| formula | symmetry | system | method | remark | formation energy [eV per atom] | measured |
|---|---|---|---|---|---|---|
| Zr8C3N5 | Cm | - | DFT-r2SCAN | doubtful: it includes the strain energy of another functional's geometry | -1.65 | - |
| ordered Na0.5Li0.5Ta0.5Nb0.5O3 | R3 | - | DFT (LDA) | doubtful: it includes the strain energy of another functional's geometry | -2.91 | - |
| Cd9Zn2HgS12 | Cm | - | DFT-PBE | doubtful: it includes the strain energy of another functional's geometry | -0.64 | - |
| Fe2Si | P-3m1 | - | SevenNet-0 (machine-learned potential) | - | -0.43 | Fe2Si (phase not stated): formation enthalpy = -77.9 kJ/mol |
| In3P2Sb | Imm2 | - | RPBE+D3 | doubtful: it includes the strain energy of another functional's geometry | -0.18 | - |
| Ti4CoIr3Sb4 | P-43m | - | PET-OMat-S (machine-learned potential) | - | -0.75 | - |
| As2Ba2Cd | Cmc2_1 | - | DFT (LDA) | doubtful: it includes the strain energy of another functional's geometry | -0.96 | - |
| TaRu2Al | P4/mmm | - | PET-OMAD-S (machine-learned potential) | - | -0.66 | - |
| CuInTe2 | P3m1 | - | RPBE | doubtful: it includes the strain energy of another functional's geometry | -0.26 | CuInTe2 (I-42d): formation enthalpy = -107.1 kJ/mol |
| ordered Hg0.5Zn0.5Se | P3m1 | - | DFT (LDA) | doubtful: it includes the strain energy of another functional's geometry | -0.36 | - |
| ordered Hf0.5Zr0.5SSe | Cm | two-dimensional crystal, 1-layer-thick film | LAK | doubtful: it includes the strain energy of another functional's geometry | -1.62 | - |
| BiFeGaMn | Pmn2_1 | - | DFT-PBEsol | - | 0.17 | - |